InAlP2 (P-4m2) with C on 12.5% of the In sites (1.4×10²¹ cm⁻³) (ordered alloy, periodic array of neutral dopants, at the undoped r2SCAN lattice, site symmetry m, no spin-orbit coupling) was studied in HSE06 on r2SCAN geometries (remark: not checked against measurements; another form is close in energy, and other methods may prefer it), where its energy of the conduction valley at 0.21 of the way from Γ to Z relative to the band edge (undoped host) equals 0.136 eV and its energy of the conduction valley at R relative to the band edge (undoped host) equals 0.327 eV.